First-principles data

* free-standing (001) slab of polar orthorhombic (Pca21) ZrO2 with 6 cation layers, polar axis c, 1×2 cell, with 2 × (OH⁻ added on the positive face and H⁺ added on the negative face), doped with 1 Sr for Zr and 1 O vacancy per 53 Å² cell, dopants in the outermost cation layer at the polarization's positive face: r2SCAN+rVV10 (remark: not checked against measurements) layer-resolved mean bond-vector change on doping, cation layer 1 from the positive polar surface 0.92 Å, layer-resolved mean bond-vector change on doping, cation layer 2 from the positive polar surface 0.25 Å, layer-resolved mean bond-vector change on doping, cation layer 3 from the positive polar surface 0.08 Å, layer-resolved mean bond-vector change on doping, cation layer 4 from the positive polar surface 0.03 Å, layer-resolved mean bond-vector change on doping, cation layer 5 from the positive polar surface 0.02 Å, layer-resolved mean bond-vector change on doping, cation layer 6 from the positive polar surface 0.01 Å
* unsupported (101) nanosheet comprising 6 cationic layers of t-ZrO2 (P42/nmc), indexed on a 3.6 × 3.6 × 5.2 Å cell, with 2 H2O taken up on each face, doped with 2 N for O and 1 O vacancy per 45 Å² cell, dopants in the middle layers: r2SCAN+rVV10 (remark: not checked against measurements) average bond-vector change from doping in the 1-from-surface cation layer, both-face mean 0.06 Å, average bond-vector change from doping in the 2-from-surface cation layer, both-face mean 0.11 Å, average bond-vector change from doping in the 3-from-surface cation layer, both-face mean 0.33 Å
* free-standing (100) slab of polar orthorhombic (Pca21) Hf0.5Zr0.5O2 with 6 cation layers, polar axis c, Hf and Zr in alternate planes, 1×2 cell, bare, doped with 1 Sr for Hf and 1 O vacancy per 51 Å² cell, dopants in the second cation layer at the face with the lower vacuum level before doping: r2SCAN+rVV10 (remark: not checked against measurements; includes a lasting rearrangement of the host) mean change on doping in the bond vectors of cation layer 1, counted from the face with the higher vacuum level before doping 0.01 Å, mean change on doping in the bond vectors of cation layer 2, counted from the face with the higher vacuum level before doping 0.02 Å, mean change on doping in the bond vectors of cation layer 3, counted from the face with the higher vacuum level before doping 0.04 Å, mean change on doping in the bond vectors of cation layer 4, counted from the face with the higher vacuum level before doping 0.17 Å, mean change on doping in the bond vectors of cation layer 5, counted from the face with the higher vacuum level before doping 0.52 Å, mean change on doping in the bond vectors of cation layer 6, counted from the face with the higher vacuum level before doping 0.59 Å